Simulation summary

interstitial Ru in amorphous Ge₂As₃Se₅, q = +4, EF = Eg/2 above the VBM, average of the lowest-energy sites of all cells by DD-PBE0 on r²SCAN geometries (remark: not checked against measurements; a learned potential made the glass; charge or spin leaves the guest in some cells; the guest binds to a flaw of the glass in some cells) => E_sol vs. isolated Ru atom -2.73 eV
ordered Hf₀.₅Zr₀.₅O₂ (Pc, no. 7), La_{Hf}–La_{Zr}, chemically ordered alloy, most stable configuration at every charge state by hybrid DFT (HSE06) (remark: the pair may not be bound; not checked against measurements) => P_min (q = -2, EF at VBM), lowest principal value of the elastic dipole tensor Pij (P > 0 for expansion) 30.9 eV, P2 (principal elastic dipole components ordered P1 ≤ P2 ≤ P3, positive = expansive), q = -2, EF = E_VBM 37.2 eV, highest elastic dipole principal value for the defect with charge -2, Fermi level at the top of the valence band (expansion positive) 51.4 eV
bare Ir(111) surface, ordered monolayer of the carboxylic acid C11H5F17O2 (R-COOH → RCOO* + ½ H2, R = 1H,1H,2H,2H-perfluorodecyl), 3.14 × 10¹⁴ molecules/cm², 2 per cell by optB88-vdW on rev-vdW-DF2 geometries (remark: this kind of calculation missed its lab check; such changes were mostly too negative; noisy by about 0.05 eV) => coating-induced work function change 0.09 eV
Al_Se in free-standing monolayer InSe by rev-vdW-DF2 (remark: the same atoms are lower as another defect; such values missed their lab check) => trap level Et − Ev (0/+1) 0.39 eV, trap depth Ec − Et (0/+1) 1.07 eV, position of the +1/0 defect transition level relative to E_vac -5.77 eV
fragmentation of adsorbed SiH₃N(CH₃)₂ into adsorbed SiH₂N(CH₃)₂ and one hydrogen adatom on the Si-terminated (111) face of C54 TiSi₂ precovered with chlorine at an areal density of 10.3 atoms/nm², surface cell area 1.36 nm² by rev-vdW-DF2 (remark: this method missed its lab check on clean surfaces' barriers; the surface itself rearranges; the layer rearranges into a lower form than its reference; it may split as it lands; the layer has a lower arrangement that the search missed; counts from the reactant's rearranged layer; the top may be too high, as its layer is in a higher form than the reactant's; may include a further rebuilding of the surface) => activation energy from the adsorbed reactant 1.44 eV
4H-silicon carbide (P6₃mc, no. 186), Mg_{Si}–Hᵢ, Si k-site, spin moment 2 μB at q = +1, 1 μB at q = 0, not the ground-state structure at q = +1 but a metastable one by DD-r²SCAN (remark: from an extrapolated curve; such barriers missed their lab check, and real ones can be far lower) => classical hole capture barrier at charge 0 from the configuration coordinate diagram 0.01 eV
amorphous In-Ga-Zn-O (In:Ga:Zn = 3:1:1), O atom (neighbours Zn at 1.84 Å (which has 4 O), Zn at 1.89 Å (4 O), In at 2.09 Å (6 O)), defect-free, melt-quenched sample 5, broadened by 1 eV, energy scale aligned to the experimental peak of ZnO by LAK with a full core hole on r²SCAN geometries (remark: not checked against measurements; a learned potential made the glass) => cross section at the 1st of 3 maxima in the O K-edge NEXAFS spectrum 1.17 Mb, X-ray absorption cross-section σ at the 2nd of 3 O K-edge peaks 0.46 Mb, photoabsorption cross-section σ at the 3rd of 3 O K-edge peaks 0.39 Mb
ZnTe (F-43m) with 6.25% of the Te atoms replaced by Sb (1.1×10²¹ cm⁻³), regular array of uncharged dopant atoms, r2SCAN+rVV10-optimized cell of the undoped host, spin-orbit effects omitted by LAK on r²SCAN geometries (remark: not checked against measurements) => depth of the Fermi level below the VBM (pristine host, same hole density, compensating jellium) 0.251 eV
gaseous PbOF, name: fluorooxolead by G0W0@ωB97X-D3(BJ)//ωB97X-D3(BJ) (remark: not checked against measurements) => ionisation energy of occupied level 1, counted from the highest, degenerate levels grouped 10.7 eV, ionisation energy of occupied level 2, counted from the highest, degenerate levels grouped 10.9 eV, ionisation energy of occupied level 3, counted from the highest, degenerate levels grouped 11.2 eV, ionisation energy of occupied level 4, counted from the highest, degenerate levels grouped 11.8 eV, ionisation energy of occupied level 5, counted from the highest, degenerate levels grouped 12.8 eV, ionisation energy of occupied level 6, counted from the highest, degenerate levels grouped 12.9 eV
(101) surface of α-cristobalite SiO₂ with 4.9 Q³ silanols per nm², reaction Ga-O-H* + ZnEt2 → Ga-O-ZnEt* + C2H6 (next cycle's ligand exchange; following O-H* + GaMe3 → O-GaMe2* + CH4 and then O-GaMe2* + H2O → O-GaMe(OH)* + CH4 and then O-GaMe(OH)* + H2O → O-Ga(OH)2* + CH4; the grafted Ga is bonded to one O and one OH of the surface), 1.63 nm² supercell by r²SCAN+rVV10 (remark: the starting surface has a lower form) => ε_HOMO of the product slab relative to the vacuum level after removal of any volatile product -6.50 eV, position of the reacted slab's lowest empty electronic state relative to E_vac after release of any product gas -1.74 eV, change in outward dipole moment per cell from the pre-reaction to the post-reaction surface (any gaseous product removed) -0.13 e Å
alpha-gallium(III) nitride, Mn_{Ga}–Hᵢ, most stable geometry for each charge state by hybrid DFT (HSE06) (remark: not checked against measurements) => formation energy relative to the unstrained crystal at -1.5% hydrostatic volume strain, defect charge 0 174 meV, formation energy relative to the unstrained crystal at +1.5% hydrostatic volume strain, defect charge 0 -171 meV, ΔE_form (-2% biaxial strain, (001) plane, q = 0) 345 meV, ΔE_form (+2% biaxial strain, (001) plane, q = 0) -335 meV, formation enthalpy change of the defect in charge state 0 with uniaxial loading along [100] to -1% strain, preferred orientation 56 meV, formation enthalpy change of the defect in charge state 0 with uniaxial loading along [100] to +1% strain, preferred orientation -60 meV
abstraction ReF₆(g) + CH₃(g) → ReF₅(g) + CH₃F(g) by ωB97M-V//ωB97X-D3(BJ) (remark: this method missed its lab check on transition metals' reaction enthalpies; strong spin-orbit coupling is left out) => 298 K reaction enthalpy -102.4 kJ mol⁻¹, Gibbs free energy of reaction at 100 °C and 1 bar -108.7 kJ mol⁻¹, Gibbs free energy of reaction at 200 °C and 1 bar -110.0 kJ mol⁻¹, Gibbs free energy of reaction at 300 °C and 1 bar -111.0 kJ mol⁻¹, Gibbs free energy of reaction at 400 °C and 1 bar -111.7 kJ mol⁻¹
twofold-coordinated N with a dangling bond (bonded to two Si) near Si₃N₄/GaN interfaces on polar GaN faces, 2.7 Å into the amorphous Si3N4 from interface 1, the Ga face, (0001), of GaN against Si3N4, total charge 0, reaction: N-H + H′2 → N-H′ + HH′ by HISS (remark: one path at one site in one model; more than one step, with one saddle converged; only one step of a longer route, starting from an intermediate; not checked against measurements) => forward barrier height 1.42 eV
hydroxylated wurtzite ZnO(0001) surface with 5.6 OH per nm² in bridge sites, O atom (bonded to C; 4.7 Å above the adsorbate-free surface's top heavy atom) of intact adsorbed Mo(CO)6, surface concentration Γ = 0.92 nm⁻² by PBEsol ΔSCF on r²SCAN+rVV10 geometries (remark: its lab check passed, but had no case like this; the slab has an unscreened polarization field; the slab's own field lowers the top's lines by roughly 0.2 eV against the substrate's; a bond of the surface opens) => O 1s binding energy (referenced to the vacuum level of the adsorbate-free surface, calibrated to one measured line) 535.81 eV, O 1s chemical shift referenced to the substrate's own O 1s line 2.29 eV
α-aluminum oxide (R3̄c, no. 167), S_{O} defect, q = +4, S displaced from the lattice site on relaxation, similar to a vacancy–interstitial complex by DFT (r2SCAN) => S–Al distance for the 2nd nearest Al atom among the neighbors of S and of its initial site 2.36 angstrom, k_stretch(S–Al) for the 2nd nearest Al neighbouring S or its starting site 6.1 eV/Å², distance r(S–Al) to the 3rd nearest of the Al atoms adjacent to S or to its site before relaxation 2.92 angstrom, stretching constant k(S–Al) for the 3rd nearest Al among atoms neighboring S or its starting site 1.3 eV/Å², interatomic distance between S and the 4th nearest of the aluminum atoms neighboring it or its starting position 3.29 angstrom, longitudinal spring constant between sulfur and its 4th nearest aluminum atom among the neighbors of its relaxed and initial positions 0.9 eV/Å²
hydroxylated m-ZrO₂(001) surface at a bridging OH coverage of 7.5 nm⁻², band of the bend of OH bonded to two Zr (the 3rd highest in wavenumber of 4 such; 3 modes per cell) at the reacting site before the step O-H* + SiMe3(NMe2) → O-SiMe3* + HNMe2, cell area 1.1 nm² by rev-vdW-DF2 (remark: such values missed their lab check in r2SCAN+rVV10; less sure, as it couples to atoms that were held) => intensity-weighted band centre (harmonic) 562 1/cm
Si₃H₈_ads → SiH₃SiHSiH₃_ads + H_ads on silicon-terminated Mo₅Si₃(110) by r²SCAN+rVV10//rev-vdW-DF2 (remark: the same calculation in rev-vdW-DF2 missed its lab check; it probably has a faster way to split; a reactant or product has no intact minimum) => ETS relative to the gas-phase reactant -1.19 eV
HI* dissociation into H* and I* on N(CH₃)₂-covered Mo(110) (N(CH₃)₂ coverage 4.5 nm⁻²), surface cell area 1.12 nm² by optB88-vdW//rev-vdW-DF2 (remark: the same calculation in rev-vdW-DF2 missed its lab check on clean surfaces' barriers; the layer rearranges into a higher form than its reference, and a lower one may exist; the saddle is mainly another motion than the bond's breaking) => activation energy from the adsorbed reactant 0.27 eV, reverse barrier height, Eb,rev, from products at infinite separation on the surface 2.61 eV
interstitial Be in amorphous Ru₈₀P₂₀, initial guess: largest voids, structure relaxed, mean across sites by DFT (r2SCAN) (remark: a learned potential made the glass) => magnetic moment on Be at its relaxed site 0 Bohr magnetons, shortest interatomic distance from Be after relaxation 2.27 angstrom
hexagonal Ta₂AlC (P6₃/mmc, no. 194), Y_{Ta} defect by optB86b-vdW on r²SCAN geometries (remark: not checked against measurements) => Y impurity formation energy, referenced to bulk Y and bulk Ta 0.68 eV
clean AlAs (110) facet, neutral Cd atom on Al's site, 1.36 nm² surface cell by r²SCAN+rVV10 => avg. Cd-host bond length (top atomic layer) 2.59 angstrom, average bond distance ⟨r⟩ to the surrounding host atoms for Cd in the second atomic plane 2.65 angstrom, mean Cd–host bond distance with Cd in the 3rd atomic layer 2.61 angstrom, fourth-layer mean Cd–host bond length 2.60 angstrom, mean distance from cadmium in the sixth atomic layer to its bonded host neighbours 2.60 angstrom
amorphous In-Ga oxide (In:Ga = 1:5), O atom (of a hydroxyl; neighbours Ga at 1.82 Å (which has 4 O), Ga at 2.05 Å (6 O); H at 0.980 Å; 0.98 Å from the defect) at interstitial H (charge -1; as a hydroxyl; nearest metals Ga at 2.3 Å, Ga at 2.6 Å, In at 2.7 Å, Ga at 2.8 Å and Ga at 3.1 Å) by HSE06 ΔSCF on r²SCAN geometries (remark: a learned potential made the glass; metals trap two of the electrons, and in HSE06 such forms are almost never as stable as charge +1; without the cell's charged background, about 0.2 eV higher per unit of positive charge) => XPS chemical shift ΔEb of the O 1s level relative to its mean in the defect-free film 1.68 eV
diamond cubic Si (Fd-3m), Nb on Si's site by DD-RSH-CAM => displacement of Nb from the lattice site in charge state 0 0.28 angstrom
Ga3≡As• dangling bond near the HfO₂/GaAs(110) interface, 1.2 Å into the GaAs from interface 2, the lower (110) face of GaAs against HfO2, total charge 0, reaction: among the atoms of As• + HCl, a step that breaks As-H, Hf-Cl and Hf-Cl and forms As-Cl, Hf-H and Hf-H by LC-ωPBE (remark: one path at one site in one model; a more direct path may be much lower; not checked against measurements) => ETS − E(DB⁰) − E(HCl, gas) 2.44 eV
reaction Sc(MeCp)3* → Sc(MeCp)2* + (MeCp)* on Al/Sc-terminated Al3Sc(111) precovered with 15.3 Al per nm², surface cell area 2.03 nm² by r²SCAN+rVV10//rev-vdW-DF2 (remark: the same calculation in rev-vdW-DF2 missed its lab check on clean surfaces' barriers; the surface itself rearranges; the barrier may be too high, as the path starts above the reactants' lowest state; only an estimate, as no saddle converged) => activation energy from the adsorbed reactant 1.06 eV
bare hexagonal La2O3(0001), ordered monolayer of the sulfonic acid C8H18O3S (R-SO3H → RSO3* + H*, R = octyl, H* on a surface anion), 2.99 molecules per nm², 2 per cell by optB88-vdW on rev-vdW-DF2 geometries (remark: not checked against measurements; includes a rearrangement of the surface) => energy change per molecule on reaction of the gas with the uncoated surface (negative if energy is released) -3.54 eV
monoclinic hafnia (P2₁/c, no. 14), Nb_{Hf}–S_{O}, most stable geometry for each charge state by DD-r²SCAN (remark: not checked against measurements) => P_min (q = +1, EF at VBM), lowest principal value of the elastic dipole tensor Pij (P > 0 for expansion) -7.3 eV, P2 (principal elastic dipole components ordered P1 ≤ P2 ≤ P3, positive = expansive), q = +1, EF = E_VBM 1.4 eV, highest elastic dipole principal value for the defect with charge +1, Fermi level at the top of the valence band (expansion positive) 17.4 eV
monoclinic ordered Sc₀.₁₂₅Al₀.₈₇₅N (Cm, no. 8), Ca_{Al} defect, atomically ordered alloy, substitution at the 2a Wyckoff site, 4 neighbouring N atoms, average site–N distance 1.91 Å by DFT (r2SCAN) => calcium Bader net charge at a total defect charge of -1 1.42 e
the reaction Al(CH3)3* → Al(CH3)2* + CH3* on Al-terminated RuAl(100) precovered with 13.0 F per nm², 1.07 nm² cell by harmonic transition-state theory on r²SCAN+rVV10//rev-vdW-DF2 (remark: the same calculation in rev-vdW-DF2 missed its lab check on clean surfaces' barriers; the surface itself rearranges; the layer rearranges into a higher form than its reference, and a lower one may exist; an earlier saddle may be higher) => 200 °C forward rate constant, log10(k/s⁻¹) 10.0, 300 °C forward rate constant, log10(k/s⁻¹) 10.4, 400 °C forward rate constant, log10(k/s⁻¹) 10.6, log10 of the reverse reaction rate per site in s⁻¹ at unit coverages and 300 °C 2.6
hexagonal Ru (ruthenium metal) (P6₃/mmc, no. 194), Ti on one Ru site paired with F displaced from the center of a second, vacant Ru site, 96-site supercell, pair separation 1.98 Å, lattice-site separation 2.65 Å, 2 common host neighbors, F coordinated by 2 Ru by DFT (r2SCAN) (remark: this method missed its lab check on indium's pairs in Cu and Ag; may include binding to the vacancy beside F; the interaction reaches far, so further shells and periodic images may matter) => pair binding energy (positive when binding is favorable) 0.975 eV
tetragonal (P42/nmc) ZrO2 with La on 6.25% of the cation sites and compensating vacancies on 1.56% of the O sites, clamped to the polar phase's (001) plane at 0% biaxial strain, in its own lowest orientation, one quasi-random Zr30La2O63 cell by r²SCAN+rVV10 (remark: this method missed its lab check) => total energy relative to the ferroelectric orthorhombic (Pca2_1) film 6.2 meV per formula unit
Pt(111), with a quarter layer of O in fcc hollows (2×2), surface Pt atom (bonded to 9 Pt, and to Ru of the adsorbate; 1.2 Å below the adsorbate-free surface's top heavy atom; one of 2 alike) beside the adsorbed product of the step RuCp2 → Ru(C5H5)* + C5H5*, coverage 0.94 per nm² by RPBE ΔSCF on r²SCAN+rVV10 geometries (remark: its lab check passed, but had no case like this; the program warned about the relaxation's electronic state; the product may have lower forms) => Pt 4f7/2 binding energy (referenced to the Fermi level, calibrated to one measured line) 70.90 eV, Pt 4f7/2 chemical shift referenced to the substrate's own Pt 4f7/2 line -0.16 eV